DFT results

Calculations on the reaction N-H* + Hf(OtBu)4 → N-Hf(OtBu)3* + tBuOH (Hf(OtBu)4 = tetrakis(tert-butoxo)hafnium) at a full inhibitor layer of acetylacetone (enol) (bound by Hacac + NH2* → C5H7O2* + NH3; 3.4 per nm²), less one molecule per cell, on amorphous Si₃N₄ with 4.3 NH₂ and 4.3 NH per 100 Å² of surface (10 Pa gas pressure, 1.16 nm² cell) with transition-state theory on ωB97M-V//r2SCAN+rVV10 (remark: not checked against measurements; a higher saddle may lie on the way; its edge-sharing tetrahedra may be unusually reactive; one patch of a glass that a learned potential made; the slab has a lower form; with estimated vibrations) yield a decadic logarithm of the reverse reaction rate constant, k in s⁻¹, at 250 °C of 10.5 and a log10 of the reactive uptake coefficient at 250 °C of -32.9.
With PBE0-D3(BJ)/SMD//B3LYP-D4 with no outer waters, we obtain for the aqueous conversion of [Ba(C2H4NO2)(H2O)8]⁺ (distorted tricapped trigonal prismatic, singlet, ligand bound by 1 carboxyl O) to [Ba(C2H4NO2)(H2O)9]⁺ (bicapped square antiprismatic, singlet, ligand bound by 1 carboxyl O) (balanced by liquid water; ligand, in any protonation state: glycinate) (remark: not checked against measurements) a ΔG⦵ at 25 °C of 29.1 kJ mol⁻¹.
With transition-state theory on optB88-vdW//r2SCAN+rVV10, we obtain for the reaction Ru(chd)(CO)3 → Ru(chd)(CO)2* + CO* (Ru(chd)(CO)3 = tricarbonyl(1,3-cyclohexadiene)ruthenium) at a full inhibitor layer of aniline (bound by aniline → C6H6N* + ½ H2; 1.9 per nm²), less one molecule per cell, on bare Ru(0001) (1.57 nm² cell, gas at 10 Pa) (remark: not checked against measurements; with estimated vibrations) a log₁₀ of the net reaction rate per surface site (s⁻¹) at 150 °C, side reactions ignored of 4.2, a log₁₀ of the net reaction rate per surface site (s⁻¹) at 250 °C, side reactions ignored of 4.1 and a log₁₀ of the net reaction rate per surface site (s⁻¹) at 350 °C, side reactions ignored of 4.0.
Calculations on an In atom (bonded to 6 O; 3.89 Å from the defect) at interstitial H (charge -1; as a hydroxyl; nearest metals Zn at 2.7 Å, In at 2.8 Å, Ga at 2.8 Å, In at 3.0 Å and Zn at 3.1 Å) in amorphous InGaZnO4 of low density (5.24 g/cm³) with HSE06 on r2SCAN geometries (remark: such values missed their lab check, which had only other elements; a learned potential made the glass; metals trap two of the electrons, and in HSE06 such forms are almost never as stable as charge +1; includes a lasting rearrangement of the glass; the sign means little, as η is near 1) yield a nuclear quadrupole interaction constant C_Q(¹¹⁵In) of 104 MHz.
With RPBE on rescaled r2SCAN geometries, we obtain for an unsupported (100) film with a thickness of 0.71 nm, made of CoSi₂ (space group Fm3̄m, cubic) (5 atomic layers, Si-terminated on both sides, ordered F adlayer of 7.1 atoms/nm² on the top surface) a N(E_F) per atom of the conductor of 0.479 states/(eV atom).
Calculations on a polar o-phase (Pca21) HfO₂ (001) film with 6 layers of metal ions and vacuum on both sides (polar axis c, 1×2 cell, with 2 × (OH⁻ added on the positive face and H⁺ added on the negative face), doped with 1 Al for Hf and 1 F for O per 52 Å² cell, dopants in the outermost cation layer at the polarization's positive face) with LDA on r2SCAN+rVV10 geometries (remark: not checked against measurements) yield a solution energy (taking up corundum and HF and giving off monoclinic HfO2 and H2O) of -1.252 eV per Al.
Calculations on a single Rh adatom on clean α-Al₂O₃(0001) with r2SCAN+rVV10 (remark: this method missed its lab check on metal adatoms) yield an adsorption energy relative to the free atom (negative = bound) of -2.107 eV.
With DFT (PBEsol), we obtain for P diffusion along the Σ5(210)[001] STGB in fcc Cu (remark: the same calculation in r2SCAN missed its lab check) a P_Cu–V_Cu pair migration barrier along [001] of 0.89 eV, a P_Cu–V_Cu pair migration barrier along [12̄0] of 1.04 eV, an energy barrier for P interstitial or interstitialcy migration along [001] of 0.74 eV and an energy barrier for P interstitial or interstitialcy migration along [12̄0] of 1.26 eV.
With RPBE//rev-vdW-DF2, we obtain for the reaction CH3OH* + Br* → CH3O* + HBr* on Mo(321) an E_TS − E_IS, with the reactants adsorbed separately as the initial state of 1.28 eV.
With a collision-limit estimate on ωB97M(2)//PBE0-D3(BJ), we obtain for the gas-phase reaction GeF4(thf) → GeF4 + THF (thf: tetrahydrofuran) (remark: not checked against measurements) a log₁₀ of the upper-bound high-pressure-limit rate coefficient in s⁻¹ at 200 °C of 11.8 and a log₁₀ of the upper-bound high-pressure-limit rate coefficient in s⁻¹ at 300 °C of 12.8.
Calculations on Zr(NEtMe)4 adsorbed on bare TiN(100) (undissociated, 0.56 molecules/nm²) with r2SCAN+rVV10 yield a shortest N(adsorbate)-Ti(surface) bond length of 2.31 angstrom, a shortest Zr(adsorbate)-N(surface) bond length of 2.32 angstrom, a largest Zr-N bond length change, adsorbed minus free molecule of 0.169 angstrom, a largest C-N bond length change, adsorbed minus free molecule of 0.025 angstrom and a largest C-H bond length change, adsorbed minus free molecule of -0.014 angstrom.
With transition-state theory on r2SCAN+rVV10 with rev-vdW-DF2's prefactor, we obtain for a single Cu adatom on bare RuAl(110) (remark: this method missed its lab check on barriers; the program warned about an electronic state; the slab's magnetism may be an artefact) a Γ_hop per path in the easiest direction at 25 °C of 410000 s⁻¹, a Γ_hop per path in the easiest direction at 100 °C of 7.6e+06 s⁻¹, a Γ_hop per path in the easiest direction at 250 °C of 2.1e+08 s⁻¹ and a Γ_hop per path in the easiest direction at 400 °C of 1.3e+09 s⁻¹.
Calculations on the etch step Cl2(g) → Cl (held as an anion, near the surface but with no covalent bond to it) + Cl (on 1 S) (Cl2 breaking its Cl-Cl bond) on monolayer WS2 (surface area of 1.39 nm² per cell) with rev-vdW-DF2//r2SCAN+rVV10 (remark: not checked against measurements) yield an energy of adsorption before the reaction step (negative if bound) of -0.26 eV and a reaction energy from the separated reactants to the product of 1.06 eV.
Calculations on C-site Cu in 4H-SiC (site 2a, first coordination shell 4 × Si, average site–Si distance 1.89 Å) with DFT (r2SCAN) (remark: the spin is unsure) yield a number of singly occupied orbitals in the +3 charge state of 0.0, a number of singly occupied orbitals in the +2 charge state of 1, a number of singly occupied orbitals in the -2 charge state of 1, a Cu local moment for q = +2 (PAW sphere) of 0.15 μ_B and a Cu local moment for q = -2 (PAW sphere) of 0.19 μ_B.
With RPBE//rev-vdW-DF2, we obtain for CH3NCH adsorbed on Si-terminated C54-TiSi2(111) (remark: the same calculation in rev-vdW-DF2 missed its lab check) a formation energy relative to CH₄(g), NH₃(g) and H₂(g) of 2.93 eV.
With DFT (r2SCAN), we obtain for (La, Nb)-codoped t-HfO₂ (P42/nmc) with dopants on 6.25% and 6.25% of cation sites, respectively (epitaxially strained to the (001) plane of the polar phase at -2% biaxial strain, in its own lowest-energy orientation, single Hf₂₈La₂Nb₂O₆₄ SQS) (remark: the same calculation in r2SCAN+rVV10 missed its lab check; the tetragonal cell is distorted, and is tetragonal only on average) a one third of the trace of the static dielectric tensor at fixed strain of 27.1, an out-of-plane static permittivity at constant strain, with the four-fold axis perpendicular to the film of 18.7, a minimum principal static dielectric constant (clamped, constant strain) of 18.5, an intermediate principal static dielectric constant (strain-clamped) of 29.2 and a largest principal static ε_r at constant strain of 33.5.
With r2SCAN on r2SCAN+rVV10 geometries, we obtain for a C atom (in a molecule with no bond to the surface; bonded to 2 H and 2 C; C-C 1.52 Å) of intact adsorbed butanal on α-cristobalite SiO₂(101) surface with 4.9 single silanol groups per nm² (coverage = 0.61/nm2) (remark: at best metastable, as a reacted form is lower) a ground-state q_Bader(C) of 0.03 e, a q_Bader(C) with the core hole (hole charge included) of -1.08 e and an adsorbate Bader electron gain in the core-hole state (overstates charge transfer) of 0.06.
Calculations on the gas-phase reaction SiH3Br → SiH2 + HBr with ωB97M-V//PBE0-D3(BJ) (remark: not checked against measurements; the saddle lies below the separated products) yield an enthalpy of activation at 298 K (one step) of 288.7 kJ mol⁻¹, a one-step free-energy barrier, ΔG‡, at T = 298 K and p = 1 bar of 280 kJ mol⁻¹, a one-step free-energy barrier, ΔG‡, at T = 500 K and p = 1 bar of 274 kJ mol⁻¹ and a one-step free-energy barrier, ΔG‡, at T = 700 K and p = 1 bar of 269 kJ mol⁻¹.
Calculations on an O atom (bonded to 2 In and 2 Zn; 2.77 Å from the defect) at interstitial H (charge +1; as a hydroxyl; nearest metals Zn at 2.6 Å, Zn at 2.6 Å, In at 2.6 Å, Zn at 2.8 Å and Zn at 2.8 Å) in amorphous In-Ga-Zn oxide (In:Ga:Zn = 5:1:6) with DFT (r2SCAN) (remark: such values missed their lab check; a learned potential made the glass; includes a lasting rearrangement of the glass) yield a nuclear quadrupole coupling constant C_Q of ¹⁷O of -2.01 MHz and a η_Q of 0.65.
With r2SCAN+rVV10, we obtain for a free-standing (001) film of 3 cation layers cut from polar orthorhombic (Pca21) HfO2 (polar axis c, with 1 × (OH⁻ added on the positive face and H⁺ added on the negative face) per 26 Å² cell) (remark: the same calculation in HSE06 missed its lab check; sensitive to the arrangement of H; the k-mesh can miss a band edge) an IP (bulk VBM, P⁺ surface) of 6.99 eV and a bulk-referenced ionization potential of the negatively polarized surface of 7.23 eV.
With RPBE//r2SCAN+rVV10, we obtain for the reaction N-H* + Hf(NEtMe)4 → N-Hf(NEtMe)3* + HNEtMe (first ligand exchange) on AlN (101̄0) surface, NH₂:Al = 1:1 and H:N = 1:1 in the top layer, NH₂ on Al and H on N (A = 0.93 nm² per surface cell) (remark: r2SCAN+rVV10 missed its lab check on barriers; crowded by its periodic images) an activation barrier from the adsorbed state of 1.14 eV, a TS energy vs. separated reactants of 2.55 eV, a reverse barrier height with respect to the products in their adsorbed state of 0.41 eV and an overall barrier height, largest energy difference between any state and a later, higher one, counting desorption of 2.55 eV.
Calculations on a 5-layer stack of MoS2 in AbA BcB CbC AcA CaC stacking (sites lettered from the bottom, anions in capitals) with HSE06 on r2SCAN+rVV10 geometries (remark: not checked against measurements) yield a CB edge position (K point) vs. top vacuum level of -4.218 eV, a proportion of the conduction-band-edge state localised in layer 1 from the bottom of 0.00 %, a proportion of the conduction-band-edge state localised in layer 2 from the bottom of 0.00 %, a proportion of the conduction-band-edge state localised in layer 3 from the bottom of 0.00 %, a proportion of the conduction-band-edge state localised in layer 4 from the bottom of 100 % and a proportion of the conduction-band-edge state localised in layer 5 from the bottom of 0.00 %.
With DFT (PBEsol), we obtain for BaPdSi (space group P2₁3, cubic) (DFT-r2SCAN optimised crystal structure) a v_F (Fermi-surface average) of 4.37 ×10⁵ m/s.
Calculations on an O₂ molecule at an interstitial site in amorphous InGaZnO with an In:Ga:Zn ratio of 2:3:1 with hybrid DFT (HSE06) (remark: a learned potential made the glass; not checked against measurements, and a related check on crystals missed) yield a s.d. of the 0/-2 charge transition level (CTL) among sites beside voids of 0.16 eV, a s.d. of the 0/-1 charge transition level (CTL) among sites beside voids of 0.23 eV and a s.d. of the -1/-2 charge transition level (CTL) among sites beside voids of 0.26 eV.